Simulation summary

HISS predicts that the complex formed by the C vacancy and an As substitutional on Si in 4H-carborundum (hexagonal Si site plus cubic (k) C site, M(q = +3) = 0 μ_B, M(q = +2) = 1 μ_B) (remark: the pair isn't bound at some charges; other motions may carry the capture; such barriers missed their lab check, and real ones can be far lower) has a Marcus capture barrier (electron capture at charge +3) of 1.72 eV.

r2SCAN predicts that Y on Si's site in diamond cubic Si (Fd-3m) (net spin 1 μB at charge 0 and 0 μB at charge -1) (remark: such barriers missed their lab check, and real ones can be far lower) has a Marcus capture barrier (electron capture at charge 0) of 0.12 eV and a Marcus capture barrier (hole capture at charge -1) of 0.06 eV.

HISS gives a Ta substitutional on Si in β-trisilicon tetranitride (net magnetization 0 μB (q = +1), 1 μB (q = 0)) (remark: such barriers missed their lab check, and real ones can be far lower) a Marcus capture barrier (electron capture at charge +1) of 1.75 eV, a classical capture barrier from the configuration-coordinate curves (hole capture at charge 0) of 2.46 eV and a Marcus capture barrier (hole capture at charge 0) of 2.36 eV.

r2SCAN gives a Mg substitutional on Hf in ordered Hf0.5Zr0.5O2 (Pc, no. 7) (net magnetization 1 μB (q = +1), 0 μB (q = 0), metastable geometry for q = 0) (remark: the same atoms are lower as another defect; from an extrapolated curve; such barriers missed their lab check, and real ones can be far lower) a Marcus capture barrier (electron capture at charge +1) of 2.47 eV.

HISS predicts that a Pd substitutional on Al in α-aluminium oxide (R-3c, no. 167) (net magnetization 2 μB (q = -1), 1 μB (q = -2)) (remark: the carrier changes its orbital on the way; such barriers missed their lab check, and real ones can be far lower) has a Marcus capture barrier (electron capture at charge -1) of 0.35 eV.

HISS predicts that the N interstitial in monoclinic hafnium dioxide (net magnetization 0 μB (q = -1), 1 μB (q = -2)) (remark: a lower electronic state was found; one charge is never the lowest (negative U); the carrier changes its orbital on the way; one vibration describes it poorly; the host also self-traps holes; from an extrapolated curve; such barriers missed their lab check, and real ones can be far lower) has a Marcus capture barrier (hole capture at charge -2) of 0.12 eV.

HISS gives substitutional Al in diamond (carbon) (net magnetization 1 μB (q = 0), 0 μB (q = -1)) (remark: such barriers missed their lab check, and real ones can be far lower) a Marcus capture barrier (hole capture at charge -1) of 0.54 eV.

DD-r2SCAN gives interstitial C in β-Ga2O3 (C2/m) (net spin 0 μB at charge +2 and 1 μB at charge +1) (remark: one charge is never the lowest (negative U); the host also self-traps holes; from an extrapolated curve; such barriers missed their lab check, and real ones can be far lower) a Marcus capture barrier (hole capture at charge +1) of 1.35 eV.

HSE06 gives the complex formed by the In vacancy and a Li substitutional on Zn in InGaZnO4 (indium gallium zinc oxide) (P2/m, no. 10) (cation-ordered structure, In site coordinated by 6 O, average distance 2.19 Å, total magnetic moment 1 μB for q = -1 and 2 μB for q = -2, metastable configuration for q = -1) (remark: may be a broken-symmetry spin state; one charge is never the lowest (negative U); from an extrapolated curve; such barriers missed their lab check, and real ones can be far lower) a Marcus capture barrier (electron capture at charge -1) of 0.32 eV, a classical capture barrier from the configuration-coordinate curves (hole capture at charge -2) of 0.00 eV and a Marcus capture barrier (hole capture at charge -2) of 0.00 eV.

r2SCAN predicts that the Si vacancy in low quartz (silicon(IV) oxide) (net magnetization 0 μB (q = -2), 1 μB (q = -3)) (remark: a lower electronic state was found; an unsure charge correction; other motions may carry the capture; one vibration describes it poorly; from an extrapolated curve; such barriers missed their lab check, and real ones can be far lower) has a Marcus capture barrier (hole capture at charge -3) of 0.10 eV.

HISS gives interstitial H in diamond-cubic Ge (Fd-3m) (net spin 1 μB at charge 0 and 0 μB at charge -1, in a metastable form at charge 0) (remark: one charge is never the lowest (negative U); such barriers missed their lab check, and real ones can be far lower) a Marcus capture barrier (electron capture at charge 0) of 0.56 eV and a Marcus capture barrier (hole capture at charge -1) of 0.00 eV.

HISS predicts that Rh on Zr's site in monoclinic ZrO2 (P21/c) (net spin 1 μB at charge 0 and 0 μB at charge -1) (remark: the host also self-traps holes; such barriers missed their lab check, and real ones can be far lower) has a Marcus capture barrier (hole capture at charge -1) of 0.46 eV.